Calculated properties

[RPBE] RhAl (CsCl prototype), Σ3 (112)[1-10] symmetric tilt grain boundary, Ta on Al site, one solute atom per 0.87 nm² (remark: not checked against measurements): segregation energy from a substitutional site in bulk RhAl (negative if bound) (most stable site) = -0.61 eV